Task: estimate the G0W0@ωB97X-D3(BJ)//ωB97X-D3(BJ) result for gaseous Ga(SiH3)3 (name: tris(silyl)gallium).
Answer: E_B of occupied level 1 (numbered from the HOMO, degenerate levels grouped) 9.3 eV

Task: estimate the G0W0@ωB97X-D3(BJ)//ωB97X-D3(BJ) result for gaseous HfF2(OH) (name: difluoro(hydroxo)hafnium) (remark: not checked against measurements).
Answer: E_B of occupied level 1 (numbered from the HOMO, degenerate levels grouped) 7.6 eV, E_B of occupied level 2 (numbered from the HOMO, degenerate levels grouped) 12.8 eV, E_B of occupied level 3 (numbered from the HOMO, degenerate levels grouped) 14.7 eV, E_B of occupied level 4 (numbered from the HOMO, degenerate levels grouped) 14.9 eV, E_B of occupied level 5 (numbered from the HOMO, degenerate levels grouped) 15.6 eV and E_B of occupied level 6 (numbered from the HOMO, degenerate levels grouped) 17.8 eV

Task: estimate the G0W0@ωB97X-D3(BJ)//ωB97X-D3(BJ) result for gaseous CoCp(thf) (name: (cyclopentadienyl)(tetrahydrofuran)cobalt) (remark: not checked against measurements).
Answer: E_B of occupied level 1 (numbered from the HOMO, degenerate levels grouped) 5.5 eV, E_B of occupied level 2 (numbered from the HOMO, degenerate levels grouped) 6.3 eV, E_B of occupied level 3 (numbered from the HOMO, degenerate levels grouped) 6.4 eV, E_B of occupied level 4 (numbered from the HOMO, degenerate levels grouped) 7.1 eV, E_B of occupied level 5 (numbered from the HOMO, degenerate levels grouped) 7.5 eV and E_B of occupied level 6 (numbered from the HOMO, degenerate levels grouped) 7.9 eV

Q: What does G0W0@ωB97X-D3(BJ)//ωB97X-D3(BJ) give for gaseous YMeCl2 (name: dichloro(methyl)yttrium) (remark: not checked against measurements)?
A: The E_B of occupied level 1 (numbered from the HOMO, degenerate levels grouped) is 9.6 eV, the E_B of occupied level 2 (numbered from the HOMO, degenerate levels grouped) is 11.6 eV, the E_B of occupied level 3 (numbered from the HOMO, degenerate levels grouped) is 11.8 eV, the E_B of occupied level 4 (numbered from the HOMO, degenerate levels grouped) is 12.1 eV, the E_B of occupied level 5 (numbered from the HOMO, degenerate levels grouped) is 12.6 eV and the E_B of occupied level 6 (numbered from the HOMO, degenerate levels grouped) is 13.7 eV.

Task: estimate the G0W0@ωB97X-D3(BJ)//ωB97X-D3(BJ) result for gaseous SnMe3(SiCl3) (name: trimethyl(trichlorosilyl)tin).
Answer: E_B of occupied level 1 (numbered from the HOMO, degenerate levels grouped) 9.7 eV

Task: estimate the G0W0@ωB97X-D3(BJ)//ωB97X-D3(BJ) result for gaseous Ga(NH2)3 (name: triamidogallium).
Answer: E_B of occupied level 1 (numbered from the HOMO, degenerate levels grouped) 9.4 eV

Task: estimate the G0W0@ωB97X-D3(BJ)//ωB97X-D3(BJ) result for gaseous Sb(SiMe3)3 (name: tris(trimethylsilyl)antimony).
Answer: E_B of occupied level 1 (numbered from the HOMO, degenerate levels grouped) 7.7 eV

Task: estimate the G0W0@ωB97X-D3(BJ)//ωB97X-D3(BJ) result for gaseous TaF(OH) (name: fluoro(hydroxo)tantalum) (remark: not checked against measurements; a ground state's spin is unsure).
Answer: E_B of occupied level 1 (numbered from the HOMO, degenerate levels grouped) 7.4 eV, E_B of occupied level 2 (numbered from the HOMO, degenerate levels grouped) 8.4 eV, E_B of occupied level 3 (numbered from the HOMO, degenerate levels grouped) 12.7 eV, E_B of occupied level 4 (numbered from the HOMO, degenerate levels grouped) 14.6 eV, E_B of occupied level 5 (numbered from the HOMO, degenerate levels grouped) 14.8 eV and E_B of occupied level 6 (numbered from the HOMO, degenerate levels grouped) 18.1 eV

Q: What does G0W0@ωB97X-D3(BJ)//ωB97X-D3(BJ) give for gaseous SeH(OMe) (name: hydrido(methoxo)selenium)?
A: The E_B of occupied level 1 (numbered from the HOMO, degenerate levels grouped) is 9.2 eV, the E_B of occupied level 2 (numbered from the HOMO, degenerate levels grouped) is 10.9 eV, the E_B of occupied level 3 (numbered from the HOMO, degenerate levels grouped) is 12.3 eV, the E_B of occupied level 4 (numbered from the HOMO, degenerate levels grouped) is 13.5 eV, the E_B of occupied level 5 (numbered from the HOMO, degenerate levels grouped) is 15.6 eV and the E_B of occupied level 6 (numbered from the HOMO, degenerate levels grouped) is 16.0 eV.

Task: estimate the G0W0@ωB97X-D3(BJ)//ωB97X-D3(BJ) result for gaseous BH2Br (name: bromoborane).
Answer: E_B of occupied level 1 (numbered from the HOMO, degenerate levels grouped) 10.9 eV, E_B of occupied level 2 (numbered from the HOMO, degenerate levels grouped) 11.8 eV, E_B of occupied level 3 (numbered from the HOMO, degenerate levels grouped) 13.4 eV, E_B of occupied level 4 (numbered from the HOMO, degenerate levels grouped) 14.3 eV and E_B of occupied level 5 (numbered from the HOMO, degenerate levels grouped) 17.8 eV

Task: estimate the G0W0@ωB97X-D3(BJ)//ωB97X-D3(BJ) result for gaseous TaO2H (name: hydridodioxotantalum) (remark: not checked against measurements).
Answer: E_B of occupied level 1 (numbered from the HOMO, degenerate levels grouped) 10.7 eV, E_B of occupied level 2 (numbered from the HOMO, degenerate levels grouped) 11.7 eV, E_B of occupied level 3 (numbered from the HOMO, degenerate levels grouped) 11.9 eV, E_B of occupied level 4 (numbered from the HOMO, degenerate levels grouped) 12.3 eV, E_B of occupied level 5 (numbered from the HOMO, degenerate levels grouped) 12.4 eV and E_B of occupied level 6 (numbered from the HOMO, degenerate levels grouped) 12.8 eV

Q: What does G0W0@ωB97X-D3(BJ)//ωB97X-D3(BJ) give for gaseous OCH3 (name: methoxy radical) (remark: not checked against measurements)?
A: The E_B of occupied level 1 (numbered from the HOMO, degenerate levels grouped) is 11.0 eV, the E_B of occupied level 2 (numbered from the HOMO, degenerate levels grouped) is 11.7 eV, the E_B of occupied level 3 (numbered from the HOMO, degenerate levels grouped) is 12.8 eV, the E_B of occupied level 4 (numbered from the HOMO, degenerate levels grouped) is 15.1 eV, the E_B of occupied level 5 (numbered from the HOMO, degenerate levels grouped) is 15.6 eV and the E_B of occupied level 6 (numbered from the HOMO, degenerate levels grouped) is 15.8 eV.

Q: What does G0W0@ωB97X-D3(BJ)//ωB97X-D3(BJ) give for gaseous Cr(CO)4 (name: tetracarbonylchromium) (remark: not checked against measurements)?
A: The E_B of occupied level 1 (numbered from the HOMO, degenerate levels grouped) is 7.8 eV, the E_B of occupied level 2 (numbered from the HOMO, degenerate levels grouped) is 8.0 eV, the E_B of occupied level 3 (numbered from the HOMO, degenerate levels grouped) is 14.0 eV, the E_B of occupied level 4 (numbered from the HOMO, degenerate levels grouped) is 14.2 eV, the E_B of occupied level 5 (numbered from the HOMO, degenerate levels grouped) is 15.0 eV and the E_B of occupied level 6 (numbered from the HOMO, degenerate levels grouped) is 15.4 eV.

Task: estimate the G0W0@ωB97X-D3(BJ)//ωB97X-D3(BJ) result for gaseous GeF2(OH)2 (name: difluorodihydroxygermane).
Answer: E_B of occupied level 1 (numbered from the HOMO, degenerate levels grouped) 13.4 eV, E_B of occupied level 2 (numbered from the HOMO, degenerate levels grouped) 14.2 eV, E_B of occupied level 3 (numbered from the HOMO, degenerate levels grouped) 15.3 eV, E_B of occupied level 4 (numbered from the HOMO, degenerate levels grouped) 15.6 eV, E_B of occupied level 5 (numbered from the HOMO, degenerate levels grouped) 16.2 eV and E_B of occupied level 6 (numbered from the HOMO, degenerate levels grouped) 17.1 eV

Q: What does G0W0@ωB97X-D3(BJ)//ωB97X-D3(BJ) give for gaseous GeFCl (name: chlorofluorogermylene)?
A: The E_B of occupied level 1 (numbered from the HOMO, degenerate levels grouped) is 11.1 eV, the E_B of occupied level 2 (numbered from the HOMO, degenerate levels grouped) is 12.1 eV, the E_B of occupied level 3 (numbered from the HOMO, degenerate levels grouped) is 12.2 eV, the E_B of occupied level 4 (numbered from the HOMO, degenerate levels grouped) is 14.6 eV, the E_B of occupied level 5 (numbered from the HOMO, degenerate levels grouped) is 15.0 eV and the E_B of occupied level 6 (numbered from the HOMO, degenerate levels grouped) is 15.2 eV.

Task: estimate the G0W0@ωB97X-D3(BJ)//ωB97X-D3(BJ) result for gaseous As(SiH3)3 (name: tris(silyl)arsine).
Answer: E_B of occupied level 1 (numbered from the HOMO, degenerate levels grouped) 9.5 eV, E_B of occupied level 2 (numbered from the HOMO, degenerate levels grouped) 10.4 eV, E_B of occupied level 3 (numbered from the HOMO, degenerate levels grouped) 12.5 eV, E_B of occupied level 4 (numbered from the HOMO, degenerate levels grouped) 13.1 eV, E_B of occupied level 5 (numbered from the HOMO, degenerate levels grouped) 13.4 eV and E_B of occupied level 6 (numbered from the HOMO, degenerate levels grouped) 16.6 eV